r2SCAN run on C5Ca4Ni2Ru (C2/m, no. 12) finished: electrons per atom (filled shells, Ni 3d) = 8.8, band centre from the Fermi level (filled shells, Ni 3d) = -2.06 eV, electrons per atom (filled shells, Ru 4d) = 7.4, band centre from the Fermi level (filled shells, Ru 4d) = -1.77 eV, electrons per atom (filled shells, C 2p) = 3.5, band centre from the Fermi level (filled shells, C 2p) = -4.60 eV
r2SCAN run on ZrRh2Ir (P4/mmm) finished: energy of formation = -0.76 eV/atom